| formula | symmetry | system | method | remark | result |
|---|---|---|---|---|---|
| MoCu4 | I4/mmm | (110) surface, 3.6 Å film | r²SCAN | - | mean distance to the nearest neighbour 2.428 Å; distance between the film's outermost nuclei 1.735 Å; shortest distance between two atoms 2.406 Å |
| rhombohedral ordered In0.5Ga0.5P0.25Sb0.75 | R-3m | neutral indium interstitial, supercell of 32 atoms | vdW-DF2 | - | density of states within about 0.4 eV of the Fermi level 0.438 states/eV per atom |
| hexagonal MnBr2 | P63mc | freestanding sheet, 2 layers thick | r²SCAN+rVV10 | - | ionization potential 6.49 eV |
| rhombohedral BiLi2CsBr6(11-20) slab | R-3 | 3.5 Å thick film | r²SCAN | - | electron affinity 5.27 eV |
| MoRu4Co | P-6m2 | (11-20) surface, 8.1 Å film | r²SCAN | - | net magnetic moment 0.52 μB per atom |
| monoclinic InWO4 | P21/c | - | HSE12s+SOC | - | density of states within about 0.4 eV of the Fermi level 0.272 states/eV per atom |
| Y3CBi | P63/mmc | - | GGA-PBEsol | - | formation energy -0.61 eV per atom |
| TeSe2 | - | substitutional polonium impurity at the tellurium site in a sheet, sublattice concentration 1/12 | HSE | doubtful: the cells may differ in a second way, such as a distortion that only some of them made, so their differences needn't come from the stated change | ionization potential 5.75 eV |
| tetragonal GaZnAu2Sr | I-4m2 | neutral strontium interstitial, 25-atom cell, μ_i = μ_i(pure element) | HSE | doubtful: it includes the strain energy of another functional's geometry | formation energy 1.97 eV |
| tetragonal TiSrO3 | I4/mcm | substitutional lithium impurity at the titanium site, sublattice concentration 1/8 | PET-OMat-S (machine-learned potential) | - | substitution energy 9.14 eV |
| tetragonal CdBaAsF(100) slab | P4/nmm | 13.1 Å thick film | HSE | - | ionization potential 3.94 eV |
| tetragonal Au6LaSi2 | P4/mmm | substitutional gallium impurity at the silicon site, sublattice concentration 1/8 | r²SCAN | - | lattice constant a 4.406 Å; lattice constant c 8.704 Å; mean distance from the doped site to its 5 nearest neighbours 2.552 Å; change in volume per atom 0.548 % |